When AgBeN (P2_1/c, monoclinic) is calculated with HSEsol, the calculated E_gap is 1.97 eV.